Computed values

## Pd$_3$FeBi$_2$O$_8$ [P$\bar{1}$, #2]
r2SCAN+U results
avg. Bader charge (Bi): 1.94 e
avg. Bader charge (Fe): 1.90 e
avg. Bader charge (Pd): 0.97 e
avg. Bader charge (O): -1.09 e

## β-NaFeO2-type zinc germanium dinitride
DFT-r2SCAN results
electron effective mass along c: 0.19 m0
electron effective mass along a: 0.21 m0
m$_e$*[010]: 0.22 m0